Computed values

Ti impurity at the Σ5 (310)[001] symmetric tilt grain boundary in face-centered cubic Cu, solute concentration at the boundary of 1 atom/0.81 nm² / RPBE (remark: only its sign in r2SCAN was checked against measurements) / change in Griffith work of interfacial separation per solute atom (Rice-Wang, negative if embrittling), solute at the energetically preferred site on either fracture surface 0.44 eV
methylated amorphous SiO2 (a model of SiOCH), with 2.8 Si-CH3 and 1.4 OH per nm², reaction iPrOH → OiPr* + H* (by O-H scission, opening one of the surface's Si-O bonds; iPrOH = isopropanol), 1.45 nm² cell, gas at 10 Pa / transition-state theory on rev-vdW-DF2//r2SCAN+rVV10 (remark: this method missed its lab check on sticking probabilities; one patch of a glass that a learned potential made; the slab may have a lower form; with estimated vibrations) / decadic logarithm of the rate coefficient in s⁻¹ for reaction out of the adsorbed state at 250 °C -1.5
phosphorus substituting for aluminum at the Σ7 (321)[-111] symmetric tilt grain boundary in CsCl-type NiAl, lowest-energy site, one solute atom per 0.92 nm² / r²SCAN / closest P-Ni separation at the solute atom 2.24 Å / closest P-Al separation at the solute atom 2.66 Å / Q_Bader(P solute) -0.82 e / Voronoi volume V_V of solute P 10.4 Å3
gas-phase reaction In(dmap)3 + H2O → In(OH)(dmap)2 + Hdmap, dmap: 1-dimethylamino-2-propoxo / transition-state theory on PBE0-D3(BJ) (remark: not checked against measurements; the saddle lies below the separated products; the reactants first form a complex; the barrier from the reactants' complex may be much higher) / log10(k′/s⁻¹), with k′ the pseudo-first-order rate constant at 100 Pa co-reactant and 200 °C 3.1 / log10(k′/s⁻¹), with k′ the pseudo-first-order rate constant at 100 Pa co-reactant and 300 °C 2.8 / log10(k′/s⁻¹), with k′ the pseudo-first-order rate constant at 100 Pa co-reactant and 400 °C 2.7
gaseous AsCl2(SH), name: dichloro(sulfanyl)arsine / ωB97X-D3(BJ) / smallest arsenic–chlorine internuclear separation (central atom to ligand) 2.161 Å / longest As–Cl distance from the central atom to a ligand 2.173 Å / As–S distance 2.212 Å / Cl–As–Cl interatomic angle 98 deg / smallest angle between As–Cl and As–S bonds at the same As atom 95 deg / maximum Cl-As-S angle 101 deg
the gas-phase reaction AlMe2(vinyl) → AlHMe2 + C2H2 / CCSD(T)//PBE0-D3(BJ) (remark: not checked against measurements) / ΔrH(298 K) 178.2 kJ mol⁻¹
Me2AlCl on bare GaN(10-10), coverage 1.01 per nm², reacted: split into AlCH3Cl (on Ga and N) and CH3 (on Ga), 1 Al-C bond opened / ωB97M-V//r2SCAN+rVV10 (remark: not checked against measurements; counts from the monomer, though the vapour can be largely dimers; other products may be lower) / adsorption energy with surface reaction, referenced to the gas-phase molecule (exothermic negative) -3.70 eV
adsorbed RuO3 on Al-terminated RuAl(100) / detailed balance with unit sticking on RPBE//rev-vdW-DF2 (remark: the same calculation in rev-vdW-DF2 missed its lab check on binding energies) / log₁₀ of the desorption rate coefficient in s⁻¹ at 200 °C -37.2 / log₁₀ of the desorption rate coefficient in s⁻¹ at 300 °C -27.5 / log₁₀ of the desorption rate coefficient in s⁻¹ at 400 °C -20.7
amorphous Ga2O3 (a-Ga2O3), O atom (bonded to 3 Ga at 1.84 to 1.90 Å), melt-quench model no. 2, without defects / r2SCAN with semicore states (remark: such values missed their lab check; a learned potential made the glass) / oxygen-17 quadrupolar coupling C_Q 4.27 MHz
amorphous HfO2 with 6.7 OH per nm², surface Hf atom (bonded to 6 O, and to Cl of the adsorbate; 3.2 Å below the adsorbate-free surface's top heavy atom) beside intact adsorbed TiCl4, coverage 0.84 per nm² / HSE06 ΔSCF on r2SCAN+rVV10 geometries (remark: its lab check passed, but had no case like this; one small patch, and a learned potential made the glass; a bond of the surface opens; less sure for a transition metal in a compound) / ΔBE(Hf 4f7/2) vs. the substrate peak 0.80 eV
adsorbed MoOCl2 on silicon-terminated MoSi2(10-11) (hexagonal polymorph) / detailed balance with unit sticking on optB88-vdW//rev-vdW-DF2 (remark: the same calculation in rev-vdW-DF2 missed its lab check on binding energies) / log₁₀ of the desorption rate coefficient in s⁻¹ at 200 °C -26.2 / log₁₀ of the desorption rate coefficient in s⁻¹ at 300 °C -18.3 / log₁₀ of the desorption rate coefficient in s⁻¹ at 400 °C -12.8
aqueous cleavage of the Si-H bond of Si(SiH3)3-H (a cluster model of silicon) by HF with acetic acid, 1 M pre-complexed etchant, +3 explicit H2O, direct reaction, no adduct formed / LC-ωPBE-D3(BJ)/SMD//B3LYP-D4 (remark: this method missed its lab check) / Gibbs free energy of activation ΔG‡ at 25 °C for the greatest climb from the reactants or any previously reached minimum 91.9 kJ mol⁻¹ / decadic logarithm of the Eyring–Polanyi rate per bond in s⁻¹ at 25 °C with the pre-formed etchant complex at 1 mol dm⁻³ -3.3
gas-phase dissociative ionization e⁻ + EtCHO → C2H5⁺ + HCO + 2 e⁻, parent molecule: propanal / CCSD(T)//ωB97X-D3(BJ) / thermochemical threshold at 0 K 11.62 eV
CH3 adsorbed on Ir(111), with a quarter layer of O in fcc hollows (2×2), coverage 0.98 per nm², intact / r2SCAN+rVV10 / q_ads (Bader, net) -0.08 e / ΔΦ -0.13 eV / absolute value of the Hirshfeld magnetic moment on the adsorbate 0.00 μ_B
gas-phase ion-pair formation e⁻ + AlH2(nPr) → AlH2⁻ + nPr⁺ (rearranged) + e⁻ / B2GP-PLYP-D3(BJ)//ωB97X-D3(BJ) (remark: not checked against measurements) / thermochemical threshold at 0 K 9.47 eV
gaseous Ni(OH)2, name: dihydroxonickel / ωB97X-D3(BJ) / vibrational zero-point energy 0.694 eV / minimum harmonic frequency ω_min 126 cm⁻¹ / max. harmonic vib. freq. 3951 cm⁻¹